## a-InGaZnO4, O atom (bonded to 1 In and 2 Ga; to 1 In and 3 Ga without the defect; 2.06 Å from the defect) at an O vacancy holding two H (charge 0; as two H on metals; the missing O was bonded to 2 Ga and 1 Zn; nearest metals Ga at 1.9 Å, Zn at 2.1 Å, Ga at 2.5 Å, Ga at 3.1 Å and Zn at 3.4 Å)
LAK on r2SCAN geometries results
remark: such values missed their lab check; a learned potential made the glass; the sign means little, as η is near 1
quadrupole coupling C_Q of ¹⁷O: -3.46 MHz